C₂H₅N₇O₄ in P2₁/c by rVV10 => min. optical phonon freq. at Γ (imag. as negative) 43.01 1/cm
SnCs₂F₄I₂ in I4/mmm by DFT (PBEsol) => min. optical phonon freq. at Γ (imag. as negative) -69.77 1/cm
Ga₅RhFe₄ in P4/mmm by PET-OMat-S (machine-learned potential) => min. optical phonon freq. at Γ (imag. as negative) 66.72 1/cm
Al₂In₃Sb₃P₂ in C2/m by PET-MAD-S 1.6 (machine-learned potential) => min. optical phonon freq. at Γ (imag. as negative) 43.27 1/cm
LiO2I in P42/ncm by BEEF-vdW => min. optical phonon freq. at Γ (imag. as negative) -136.2 1/cm
CuSn2As3 in Cc by PET-OMAD-S (machine-learned potential) => min. optical phonon freq. at Γ (imag. as negative) 39.57 1/cm
CoPdNi4 in Pm by EAM (force field) => min. optical phonon freq. at Γ (imag. as negative) 93.04 1/cm
Zn₄Hg₃Te₇ in R3m, R3m order with 43% unlike pairs by Stillinger-Weber (force field) => min. optical phonon freq. at Γ (imag. as negative) 18.05 1/cm
CdK₂SiTe₄ in I4̄2m by DFT (PBEsol) => min. optical phonon freq. at Γ (imag. as negative) 40.00 1/cm
LiRb₂PF₆ in Fm3̄m by DFT (PBEsol) => min. optical phonon freq. at Γ (imag. as negative) -232.2 1/cm, one-third of the trace of the high-frequency dielectric tensor 2.620, static refractive index n(0) averaged over directions 1.619, birefringence Δn (n_e − n_o) 0.000
AgNb₃ in Pm3̄n by optB88-vdW => min. optical phonon freq. at Γ (imag. as negative) 83.74 1/cm
CdCoO2 in P4/mmm by MACE-MPA-0 (machine-learned potential) => min. optical phonon freq. at Γ (imag. as negative) -49.51 1/cm
Co2MnAl4 in I4mm by DFT (PBEsol) (remark: not the ground state; doubtful) => min. optical phonon freq. at Γ (imag. as negative) 90.99 1/cm
CuBaO₂ in Cmmm by SevenNet-l3i5 (machine-learned potential) => min. optical phonon freq. at Γ (imag. as negative) 63.71 1/cm
NbHfAgC in P2/m by MACE-MPA-0 (machine-learned potential) => min. optical phonon freq. at Γ (imag. as negative) 47.27 1/cm
LaSc2ZnN in P4/mmm by DFT (PBEsol) => min. optical phonon freq. at Γ (imag. as negative) 47.25 1/cm